First-principles data

compound; space group; theory; bulk modulus [GPa]
RbKTl2Cu4Te4; No. 12; r2SCAN; 35